## Fm-3m NaCl(100) on Pmc21 AlInN2(010) [wurtzite (10-10)], fit 2
r²SCAN+rVV10 results
interface separation energy: 0.559 J/m²
smallest cross-interface atomic separation: 2.45 Å
potential step due to the interface dipole: -0.697 eV

## AgCd2GaS4 (100) covered by InSb (110)
r²SCAN+rVV10 results
interface separation energy: 0.402 J/m²
smallest cross-interface atomic separation: 2.53 Å
potential step due to the interface dipole: -0.370 eV

## ordered Ga0.875Al0.125Sb in F-43m, #216
r²SCAN+rVV10 results
mass per unit volume: 5.42 g cm⁻³
ΔE vs. competing phases: 1 meV atom⁻¹
cohesive energy of the solid: 3.17 eV atom⁻¹

## monolayer InSe on Mg(0001)
r²SCAN+rVV10 results
remark: the sheet didn't stay whole
rigid work of separation: 1.00 J/m²
interlayer spacing at the contact: 2.73 Å
work function Φ of the contact: 3.85 eV
E_vac(with sheet) − E_vac(without sheet): 0.666 eV

## CuAlSe2 (110) on CuGaS2 (110)
r²SCAN+rVV10 with HSE06 band edges results
valence band offset (film relative to the substrate): 0.139 eV
conduction band offset (film relative to the substrate): 0.265 eV

## TmIn3 (111) covered by Al (111)
r²SCAN+rVV10 results
interface separation energy: 1.50 J/m²
smallest cross-interface atomic separation: 2.78 Å
interfacial contact potential: -0.0662 eV

## ZnS0.6875Te0.3125/ZnS0.3125Se0.6875 on ZnS0.5625Se0.4375(001)
HSE06 with spin–orbit coupling results
conduction band offset (second layer relative to the first layer): -0.0304 eV
valence band offset (first layer relative to the second layer): 0.604 eV
computed energy gap of the first layer: 1.99 eV
computed energy gap of the second layer: 2.56 eV

## α-cristobalite SiO2 in P41212, partner: Ag(001)
r²SCAN+rVV10 results
work of adhesion to Ag(001) (r2SCAN+rVV10): 1.59 J/m²
r2SCAN+rVV10 wetting ratio with Ag(001): 0.62
interfacial energy γ with the silver (001) surface calculated using r2SCAN+rVV10: 2.07 J/m²

## tetragonal GeO2 (101) covered by AlB2 (0001), fit 3
r²SCAN+rVV10 with HSE06 band edges results
remark: this method failed a lab check: a barrier's change between two metals on one substrate
n-type SBH: 0.0647 eV
p-type SBH: 3.69 eV

## NiSi contact to BeTe (001)
r²SCAN with HSE06 band edges results
remark: this method failed a lab check: a barrier's change between two contacts on one III–V crystal; this method failed a lab check: a barrier's change between two nitrides or other such compounds on Si or Ge
n-type SBH: 1.88 eV
p-type SBH: 0.528 eV

## Al13Ta3O21 in P-3, #147
DFT (r2SCAN) results
mass per unit volume: 6.02 g cm⁻³
ΔE vs. competing phases: 62 meV atom⁻¹
cohesive energy of the solid: 6.54 eV atom⁻¹
Fermi-level density of states: 0.05 per eV per atom

## ZrSiO4 (110) covered by α-W (100), fit 2
r²SCAN+rVV10 results
smallest cross-interface atomic separation: 2.03 Å
potential step due to the interface dipole: -0.0227 eV

## Sc3InO in P63/mmc
DFT (r2SCAN) results
mass per unit volume: 4.90 g cm⁻³
ΔE vs. competing phases: 12 meV atom⁻¹
cohesive energy of the solid: 5.06 eV atom⁻¹
Fermi-level density of states: 0.51 per eV per atom

## I4/mcm Zr2Si(211) on Fm-3m CaO(100), fit 2
r²SCAN+rVV10 results
remark: this method failed a lab check: work of separation
interface separation energy: 0.943 J/m²

## Hf4Ta2GaC5 in P63/mmc, #194
DFT (r2SCAN) results
incompressibility: 229 GPa

## ZrNbAl6 in Cmmm, #65
DFT (r2SCAN) results
magnetization M: 0.00 μB per atom

## AlAs (100) covered by NaHoS2 (10-14)
r²SCAN+rVV10 results
interface separation energy: 0.969 J/m²
smallest cross-interface atomic separation: 2.37 Å
potential step due to the interface dipole: -1.69 eV

## Zr3Re3OsBe2(001) surface in P4322, #95
DFT (r2SCAN) results
E_surf: 2.69 J/m²

## In0.875Ga0.125As/AlAs0.25Sb0.75 interface on a (001) GaSb substrate
HSE06 with spin–orbit coupling results
conduction band offset (second layer relative to the first layer): 1.21 eV
valence band offset (first layer relative to the second layer): -0.0495 eV
computed energy gap of the first layer: 0.218 eV
computed energy gap of the second layer: 1.38 eV

## ZrSi2 contact to Si (110), with Pt segregated at the interface
DFT (r2SCAN) results
γ_int: 0.630 J/m²

## LiRhO2 (10-14) on InPS4 (100)
r²SCAN+rVV10 with HSE06 band edges results
valence band offset (film relative to the substrate): 0.188 eV
conduction band offset (film relative to the substrate): 0.105 eV

## D023 ZrAl3 in I4/mmm, #139
DFT (r2SCAN) results
mass per unit volume: 4.15 g cm⁻³
ΔE vs. competing phases: -70 meV atom⁻¹
cohesive energy of the solid: 4.64 eV atom⁻¹
Fermi-level density of states: 0.24 per eV per atom
experimental value: density 4.098 g/cm³ (X-ray density)

## Fm-3m LiBr(100) on Pnma Sr2Sn(001)
r²SCAN+rVV10 results
interface separation energy: 0.441 J/m²
smallest cross-interface atomic separation: 2.67 Å
potential step due to the interface dipole: -0.391 eV

## BiOCl (001) on TeO2 (100)
r²SCAN+rVV10 with HSE06 band edges results
valence band offset (film relative to the substrate): -1.68 eV
conduction band offset (film relative to the substrate): -2.44 eV